* Sr2Bi2O5 (space group Pnma, #62): r²SCAN strongest infrared line wavenumber 522 1/cm, intensity of the strongest infrared line 1626 km/mol, sum of infrared (IR) band intensities 5554 km/mol, ωLO,max 668 1/cm
* Mg2AlCr3S8 (space group R-3m, #166): r2SCAN and HSE06 strongest infrared line wavenumber 306 1/cm, intensity of the strongest infrared line 1391 km/mol, sum of infrared (IR) band intensities 5682 km/mol, ωLO,max 438 1/cm
* InSbSe3 (space group Pnma, #62): r2SCAN+rVV10 and r2SCAN strongest infrared line wavenumber 86 1/cm, intensity of the strongest infrared line 393 km/mol, sum of infrared (IR) band intensities 1674 km/mol, ωLO,max 223 1/cm
* LaP5 (lanthanum pentaphosphide) (space group P21/m, #11): r²SCAN strongest infrared line wavenumber 462 1/cm, intensity of the strongest infrared line 203 km/mol, sum of infrared (IR) band intensities 1158 km/mol, ωLO,max 496 1/cm
* Sr3Al2P4 (space group C2/c, #15): r²SCAN strongest infrared line wavenumber 385 1/cm, intensity of the strongest infrared line 965 km/mol, sum of infrared (IR) band intensities 5086 km/mol, ωLO,max 429 1/cm
* Mn3Ta2O8 (space group I41/a): r2SCAN+U and HSE06 strongest infrared line wavenumber 524 1/cm, intensity of the strongest infrared line 1484 km/mol, sum of infrared (IR) band intensities 14635 km/mol, ωLO,max 828 1/cm
* Ag2ZnF4 (space group Pbam, #55): r²SCAN strongest infrared line wavenumber 187 1/cm, intensity of the strongest infrared line 275 km/mol, sum of infrared (IR) band intensities 1331 km/mol, ωLO,max 426 1/cm
* eveite Mn2(AsO4)(OH): r2SCAN+U and HSE06 strongest infrared line wavenumber 778 1/cm, intensity of the strongest infrared line 762 km/mol, sum of infrared (IR) band intensities 4516 km/mol, ωLO,max 3752 1/cm
* Ag6SeSF2 (space group P1, #1): r²SCAN strongest infrared line wavenumber 260 1/cm, intensity of the strongest infrared line 221 km/mol, sum of infrared (IR) band intensities 1469 km/mol, ωLO,max 303 1/cm
* pyrochlore calcium pyroantimonate: r²SCAN strongest infrared line wavenumber 684 1/cm, intensity of the strongest infrared line 2907 km/mol, sum of infrared (IR) band intensities 8444 km/mol, ωLO,max 780 1/cm
* brookite titanium dioxide: r²SCAN strongest infrared line wavenumber 217 1/cm, intensity of the strongest infrared line 1589 km/mol, sum of infrared (IR) band intensities 6792 km/mol, ωLO,max 872 1/cm
* TiP2S6 (space group Fdd2, #43): r2SCAN+rVV10 and r2SCAN strongest infrared line wavenumber 292 1/cm, intensity of the strongest infrared line 943 km/mol, sum of infrared (IR) band intensities 4996 km/mol, ωLO,max 623 1/cm
* LuNbO4 (lutetium niobate) (space group C2/m, #12): r²SCAN strongest infrared line wavenumber 421 1/cm, intensity of the strongest infrared line 1848 km/mol, sum of infrared (IR) band intensities 8044 km/mol, ωLO,max 970 1/cm
* Ba3FeO4 (space group R-3c, #167): r2SCAN+U and HSE06 strongest infrared line wavenumber 583 1/cm, intensity of the strongest infrared line 1247 km/mol, sum of infrared (IR) band intensities 4809 km/mol, ωLO,max 644 1/cm
* KPO2F2 (potassium difluorophosphate) (space group Pnma, #62): r²SCAN strongest infrared line wavenumber 1311 1/cm, intensity of the strongest infrared line 578 km/mol, sum of infrared (IR) band intensities 1791 km/mol, ωLO,max 1369 1/cm
* keatite (SiO2) (space group P43212): r²SCAN strongest infrared line wavenumber 1102 1/cm, intensity of the strongest infrared line 744 km/mol, sum of infrared (IR) band intensities 2533 km/mol, ωLO,max 1285 1/cm
* AgAlSiS4 (space group I-4, #82): r²SCAN strongest infrared line wavenumber 434 1/cm, intensity of the strongest infrared line 981 km/mol, sum of infrared (IR) band intensities 2973 km/mol, ωLO,max 560 1/cm
* LiCaAlF6 (LiCAF) (space group P-31c, #163): r²SCAN strongest infrared line wavenumber 580 1/cm, intensity of the strongest infrared line 688 km/mol, sum of infrared (IR) band intensities 2819 km/mol, ωLO,max 716 1/cm
* Sr2ZnBiSb (space group Cmc21, #36): r2SCAN+rVV10 and r2SCAN strongest infrared line wavenumber 140 1/cm, intensity of the strongest infrared line 298 km/mol, sum of infrared (IR) band intensities 908 km/mol, ωLO,max 169 1/cm
* Na2S·5H2O (space group Cmcm, #63): r2SCAN+rVV10 and r2SCAN strongest infrared line wavenumber 3354 1/cm, intensity of the strongest infrared line 6639 km/mol, sum of infrared (IR) band intensities 19339 km/mol, ωLO,max 3582 1/cm
* orthorhombic strontium digermanide: r²SCAN strongest infrared line wavenumber 113 1/cm, intensity of the strongest infrared line 133 km/mol, sum of infrared (IR) band intensities 435 km/mol, ωLO,max 289 1/cm
* MgPdF6 (space group R-3, #148): r²SCAN strongest infrared line wavenumber 592 1/cm, intensity of the strongest infrared line 877 km/mol, sum of infrared (IR) band intensities 2236 km/mol, ωLO,max 676 1/cm
* Sr2Pt3O8 (space group C2/m, #12): r²SCAN strongest infrared line wavenumber 529 1/cm, intensity of the strongest infrared line 1284 km/mol, sum of infrared (IR) band intensities 6448 km/mol, ωLO,max 651 1/cm
* La3GaO6 (space group Cmc21, #36): r²SCAN strongest infrared line wavenumber 286 1/cm, intensity of the strongest infrared line 1195 km/mol, sum of infrared (IR) band intensities 8187 km/mol, ωLO,max 644 1/cm
* NaCaVO4 (space group Cmcm, #63): r²SCAN strongest infrared line wavenumber 754 1/cm, intensity of the strongest infrared line 1130 km/mol, sum of infrared (IR) band intensities 4532 km/mol, ωLO,max 960 1/cm
* cordierite (Mg2Al4Si5O18): r²SCAN strongest infrared line wavenumber 904 1/cm, intensity of the strongest infrared line 3435 km/mol, sum of infrared (IR) band intensities 20639 km/mol, ωLO,max 1240 1/cm
* CaTi4O8 (space group P-1, #2): r2SCAN+U and HSE06 strongest infrared line wavenumber 321 1/cm, intensity of the strongest infrared line 2261 km/mol, sum of infrared (IR) band intensities 14315 km/mol, ωLO,max 779 1/cm
* HgZn2Te3 (space group Cc, #9): r2SCAN+rVV10 and r2SCAN strongest infrared line wavenumber 174 1/cm, intensity of the strongest infrared line 165 km/mol, sum of infrared (IR) band intensities 844 km/mol, ωLO,max 199 1/cm
* K4Re2OCl10 (space group I4/mmm, #139): r2SCAN+rVV10 and HSE06 strongest infrared line wavenumber 303 1/cm, intensity of the strongest infrared line 633 km/mol, sum of infrared (IR) band intensities 1857 km/mol, ωLO,max 874 1/cm
* Na2SiO3 (sodium metasilicate) (space group Cmc21, #36): r²SCAN strongest infrared line wavenumber 1022 1/cm, intensity of the strongest infrared line 602 km/mol, sum of infrared (IR) band intensities 2718 km/mol, ωLO,max 1107 1/cm
* BiTaF8 (space group P21/m, #11): r2SCAN+rVV10 and r2SCAN strongest infrared line wavenumber 544 1/cm, intensity of the strongest infrared line 708 km/mol, sum of infrared (IR) band intensities 3551 km/mol, ωLO,max 727 1/cm
* MnCrSb2O8 (space group Cmmm): r2SCAN+U and HSE06 strongest infrared line wavenumber 503 1/cm, intensity of the strongest infrared line 3830 km/mol, sum of infrared (IR) band intensities 9604 km/mol, ωLO,max 810 1/cm